initially bare Al(110), then modified (added Cl: 1.1 per nm²), recoil ejection of AlCl from the surface, kick along the outward normal to the group fragment of 1 Al and 1 Cl as a whole, which has 7 Al-Al bonds to the surface and whose Al lies 2.15 Å below the highest atom, 0.90 nm² cell at 0 K / r2SCAN molecular dynamics (remark: not checked against measurements) / outward kinetic energy left to the fragment of 1 Al and 1 Cl once it has escaped (estimated after a recoil of 2.704 eV) 0.05 eV / outward kinetic energy left to the fragment of 1 Al and 1 Cl once it has escaped (estimated after a recoil of 2.853 eV) 0.20 eV / outward kinetic energy left to the fragment of 1 Al and 1 Cl once it has escaped (estimated after a recoil of 3.681 eV) 1.04 eV